{"formula": "monoclinic ZrO₂", "sg": "No. 14", "case": "N-on-O substitution (NO), on the O site with 3 Zr neighbours at a mean 2.09 Å, net spin 1 μB at charge 0 and 0 μB at charge -1, in a metastable form at charge -1", "xc": "DD-r²SCAN", "remark": "one charge is never the lowest (negative U)", "mass-weighted displacement ΔQ between the charge states (0/-1) [amu^½ Å]": 2.19, "largest displacement of an atom between the charge states (0/-1) [Å]": 0.14}
{"formula": "gaseous Zr(SH)2", "case": "name: bis(sulfanyl)zirconium", "xc": "binary-encounter-Bethe (BEB) theory on G0W0 levels//ωB97X-D3(BJ)", "remark": "not checked against measurements; a ground state's spin is unsure", "peak total electron-impact ionization cross section [Å²]": 15.0, "electron energy at the peak of the ionization cross section [eV]": 57}
{"formula": "free-standing 1H-MoS₂ monolayer with one top-face S monovacancy and a single Cl atom on the sheet", "case": "at the transition state for passing through", "xc": "r²SCAN+rVV10", "remark": "bonds of the sheet break open; new bonds form within the sheet; the guest pulls one of the sheet's atoms from its place", "harmonic wavenumber of the guest with the sheet held still (highest mode) [cm-1]": 382, "harmonic wavenumber of the guest with the sheet held still (2nd highest mode) [cm-1]": 353, "harmonic wavenumber of the guest with the sheet held still (3rd highest mode) [cm-1]": 105}
{"formula": "a shorted capacitor of tetragonal (P4mm) PbTiO3 (001) between RuO2-ended SrRuO3(001) electrodes", "case": "17 cation planes thick, ending in PbO, cubic perovskite SrRuO3 strained to fit the film, abrupt single-domain model, with Ca in place of all the outermost cations at its top interface, polarized away from the top interface, at the interface that the polarization points toward", "xc": "r²SCAN+rVV10", "remark": "not checked against measurements", "distance from the film's outermost cations to the electrode's first plane [Å]": 1.74, "buckling of the electrode's first plane [Å]": 0.11, "Bader charge of the nearer half of the electrode [e/nm²]": -2.71, "mean Bader charge of the film's outermost O [e]": -1.17, "greatest height of the film's O beyond its outermost cations [Å]": -0.29}
{"formula": "2L WSSe (SWSe–SeWS, AbA BcB stacking)", "case": "at +4% biaxial strain, sites lettered from the bottom, anions in capitals", "xc": "r²SCAN+rVV10", "remark": "not checked against measurements", "electron transfer from the lower layer to the upper [×10¹² cm⁻²]": 1.49}
{"formula": "transfer of one hydrogen atom from N₂H₄* to the surface, leaving NH₂NH*, on Ir(211) initially covered with 1.6 EtCp groups/nm²", "case": "1.82 nm² cell", "xc": "rev-vdW-DF2", "remark": "this method missed its lab check on clean surfaces' barriers", "activation barrier from the adsorbed reactant [eV]": 0.57, "reverse activation barrier from the separately adsorbed products [eV]": 1.28}
{"formula": "fluorinated anatase TiO2(101), with 5.2 terminal F and 5.2 bridging F per nm²", "case": "etch step *TiF2 + *O + HF(g) + H2O(g) → *TiF2-F + *O-H + H2O(g), where F is shared with Ti (HF splitting its H-F bond over TiF2 and O, with H2O as the proton's relay), 1.16 nm² cell", "xc": "r²SCAN+rVV10", "remark": "the saddle covers only a later part of the step", "zero-point correction to the activation barrier (from the adsorbed state) [eV]": 0.04, "zero-point correction to the transition-state energy (relative to the separated reactants) [eV]": 0.21}
{"formula": "surface reaction SiH₂Cl₂* → SiH₂Cl* + Cl* on silicon-terminated NbSi₂(10-12) precovered with 3.9 N(CH₃)₂/nm²", "case": "1.53 nm² cell", "xc": "harmonic transition-state theory on rev-vdW-DF2", "remark": "this method missed its lab check on clean surfaces' barriers; the barrier may be far too high, as the path may not begin at the reactant's lowest pose; the layer rearranges into a higher form than its reference, and a lower one may exist; getting through the layer probably has a higher barrier; the saddle is mainly another motion than the bond's breaking; further bonds break past the saddle", "log10 of the reaction probability per collision from the gas (300 °C, if the layer doesn't block it)": -4.3}
{"formula": "tetragonal (P42/nmc) HfO2 with La on 3.12% of the cation sites, Y on 3.12% of the cation sites and compensating vacancies on 1.56% of the O sites", "case": "stress-free, one quasi-random Hf30LaYO63 cell", "xc": "r²SCAN+rVV10", "remark": "this method missed its lab check; the tetragonal cell is distorted, and is tetragonal only on average", "energy relative to the polar Pca21 phase [meV per formula unit]": 22.1}
{"formula": "a free-standing (001) film of 6 cation layers cut from polar orthorhombic (Pca21) Hf0.5Zr0.5O2", "case": "polar axis c, Hf and Zr in alternate planes, with 1 HCl taken up on each face per 26 Å² cell, faces named by its polarization as cut", "xc": "PBEsol on r²SCAN+rVV10 geometries", "remark": "not checked against measurements; the film left that phase as it relaxed, and what it became depends on the search", "excess energy per surface area (mean of both faces, relative to the crystal and free HCl at 0 K) [J/m²]": 0.266, "energy relative to the bulk monoclinic (P21/c) phase and free HCl at 0 K [meV per cation]": 128.9}
{"formula": "antipolar orthorhombic (Pbca) Hf0.5Zr0.5O2 with Er on 6.25% of the cation sites and compensating vacancies on 1.56% of the O sites", "case": "clamped to the polar phase's (001) plane at +2% biaxial strain, in its own lowest orientation, one quasi-random Hf15Zr15Er2O63 cell", "xc": "r2SCAN", "remark": "not checked against measurements", "shortest edge of the pseudocubic cell [Å]": 4.968, "middle edge of the pseudocubic cell [Å]": 5.167, "longest edge of the pseudocubic cell [Å]": 5.382}
{"formula": "bare Al(111)", "case": "ordered monolayer of the carboxylic acid C13H10O2 (R-COOH → RCOO* + ½ H2, R = biphenyl-4-yl), 3.63 molecules per nm², 1 per cell", "xc": "rev-vdW-DF2", "remark": "this kind of calculation missed its lab check", "monolayer thickness (from the uncoated surface's top atom to the molecules', not counting H) [Å]": 9.3}
{"formula": "HfSiO₄", "sg": "No. 141", "case": "complex formed by a La-on-Hf substitution and a F-on-O substitution (LaHf–FO), charge -1, spin 1/2, about Cs symmetry, nucleus: Si with 3 O at 1.64 to 1.65 Å and 1 F at 1.85 Å, with the most spin", "xc": "r²SCAN on HSE06 geometries", "remark": "this charge is never the stable one; the isotropic part lacks core polarization", "isotropic ²⁹Si hyperfine coupling a [MHz]": -624, "axial ²⁹Si hyperfine coupling b (A∥ = a + 2b) [MHz]": -38.7}
{"formula": "SiH₄_ads + Cl_ads → SiH₃_ads + HCl_ads on mixed Ni/Si-terminated NiSi(111) pre-covered with 6.9 Cl per nm²", "case": "1.16 nm² cell", "xc": "optB88-vdW//rev-vdW-DF2", "remark": "not checked against measurements; the layer rearranges into a higher form than its reference, and a lower one may exist", "reaction energy (each species adsorbed separately) [eV]": 0.35}
{"formula": "cubic diamond (C)", "case": "complex formed by a Mg substitutional and a Ge substitutional (MgC–GeC), net spin 1 μB at charge +1 and 0 μB at charge 0", "xc": "HSE06", "remark": "it has rearranged away from the named sites; such energies were too low in their lab check", "vertical emission energy if radiative (electron capture at charge +1) [eV]": 4.60, "vertical photoionization energy (electron release from charge 0) [eV]": 4.93, "vertical emission energy if radiative (hole capture at charge 0) [eV]": 0.37, "vertical photoionization energy (hole release from charge +1) [eV]": 0.69}
{"formula": "diffusion of the interstitial N along the coincidence interface of tetragonal MoSi2(110) with Ta-terminated WC-type TaN(0001)", "case": "matched at 4:9 surface cells, rotated by 0.1°, TaN strained by 2.8% and 2.5%", "xc": "r2SCAN", "remark": "this method missed its lab check; an idealized interface", "migration barrier (along [-111]) [eV]": 2.34, "migration barrier (in the plane, perpendicular to [-111]) [eV]": 2.55, "migration barrier in the easiest direction minus the bulk's [eV]": 1.38, "migration barrier in the easiest direction minus the bulk's, plus the segregation energy [eV]": -3.08}
{"formula": "Ge(100)-(2×1), with one SH and one H on each dimer, and every SH on the same side of the row", "case": "band of the rock of CH3 bonded to N (mixed with the antisymmetric N-C stretch of CH3 bonded to N; the 3rd highest in wavenumber of 3 such; 6 modes per cell) at the reacting site after the step S-H* + Hf(NMe2)4 → S-Hf(NMe2)3* + HNMe2, 1.3 nm² cell", "xc": "PBEsol", "remark": "not checked against measurements; the product may have lower forms; rough, from few k-points", "infrared intensity (per cell, summed over both in-plane directions) [km/mol]": 11}
{"formula": "N vacancy with 2 H atoms added near the interface between Si₃N₄ and the polar faces of GaN", "case": "1.4 Å into the GaN from interface 1, the Ga face, (0001), of GaN against Si3N4", "xc": "TASK", "remark": "one site in one model; shallow levels aren't counted; the passivant doesn't stay bonded at the defect; its depth differs with its charge", "stable charge with the Fermi level at the VBM of GaN [e]": 3, "stable charge with the Fermi level at the CBM of GaN [e]": -1}
{"formula": "otherwise H-terminated Si(001)-2×1", "case": "gain peak (mostly the symmetric Ge-H stretch of GeH2 bonded to two Ge) in the infrared difference spectrum (after less before, reacting groups only, field normal to the surface, 20 cm-1 line width) of the step Ge2H6(g) → Ge2H5* + H* (at the two atoms of one dimer (bare Ge and bare Ge)), 2.4 nm² cell", "xc": "r²SCAN+rVV10", "remark": "not checked against measurements; the product may have lower forms", "infrared intensity gained (per cell, as that of one line of the same height) [km/mol]": 23}
{"formula": "Si–Ge bond-breaking reaction in the etching of SiGe by aqueous HF₂⁻ with NH₄⁺, modeled by the SiH(OH)₂-GeH₃ cluster", "case": "3 further explicit waters, etchant at 1 mol/L, its parts already together, associative path", "xc": "ωB97M-V/SMD//B3LYP-D4", "remark": "this method missed its lab check; in ωB97M-V/SMD it lies below a neighboring minimum, so is no barrier from that side", "Gibbs energy of the third transition state relative to the separated reactants (H transfer, 25 °C) [kJ/mol]": 20.3}
{"formula": "gaseous TeOF3", "case": "name: trifluorooxotellurium", "xc": "G0W0@ωB97X-D3(BJ)//ωB97X-D3(BJ)", "remark": "not checked against measurements", "binding energy of occupied level 13 (counted from the highest, with levels of like energy grouped) [eV]": 18.1, "binding energy of occupied level 14 (counted from the highest, with levels of like energy grouped) [eV]": 22.4, "binding energy of occupied level 15 (counted from the highest, with levels of like energy grouped) [eV]": 30.4, "binding energy of occupied level 16 (counted from the highest, with levels of like energy grouped) [eV]": 32.3, "binding energy of occupied level 17 (counted from the highest, with levels of like energy grouped) [eV]": 36.6, "binding energy of occupied level 18 (counted from the highest, with levels of like energy grouped) [eV]": 38.0}
{"formula": "bare (10-10) surface of wurtzite ZnO", "case": "etch step *OH + *OH → *O + H2O(g) (H2O forming from OH and a neighbouring OH; once the site has reacted with 2 HBr), 1.34 nm² cell", "xc": "r²SCAN+rVV10", "O-H distance at the transition state (a bond that the reaction forms) [Å]": 1.15, "O-H distance at the transition state (a bond that the reaction breaks) [Å]": 1.35, "O-Zn distance at the transition state (a bond that the reaction breaks, shortest of 3) [Å]": 2.18, "O-Zn distance at the transition state (a bond that the reaction breaks, longest of 3) [Å]": 2.96, "lower bound on the transition state's imaginary frequency [cm-1]": 700}
{"formula": "the gas-phase dissociation LaCp2H → LaCpH + Cp", "xc": "r²SCAN-D4//ωB97X-D3(BJ)", "remark": "not checked against measurements", "bond dissociation energy at 0 K [eV]": 4.09}
{"formula": "In-Ga-O in the amorphous phase (In:Ga at. ratio 1:1)", "case": "In atom (neighbours O at 2.07, 2.12, 2.16, 2.33 and 2.40 Å; H at 1.81 Å; nearest metal Ga at 3.01 Å; 1.81 Å from the defect) at an O vacancy holding one H (charge -1; as H on metal; the missing O was bonded to 2 In and 1 Ga; nearest metals Ga at 1.5 Å, In at 1.8 Å, In at 2.3 Å, Ga at 3.0 Å and Ga at 3.3 Å)", "xc": "LAK ΔSCF on r²SCAN geometries", "remark": "not checked against measurements; a learned potential made the glass; it may ionize in a larger cell; metals trap two of the electrons, and in HSE06 such forms are almost never as stable as charge +1; without the cell's charged background, about 0.2 eV higher per unit of positive charge", "core-level In 3d binding-energy shift (relative to its element's mean in the defect-free film) [eV]": -0.62}